formula  system  method  surface energy per unit area [J/m^2]  lab value
GaP (gallium phosphide)  (110) surface plane, film 11.6 angstroms in thickness  PET-OMat-S (machine-learned potential)  0.74  surface energy 1.5 J/m² (single crystal, (110) face, indentation bend fracture)